[r2SCAN] WRe2N (P-3m1): net magnetic moment μ = 0.0 Bohr magnetons per atom
[HSE06] S6 Sc1 Ta3 (P6_322, No. 182): cell volume per atom = 19 Å³ per atom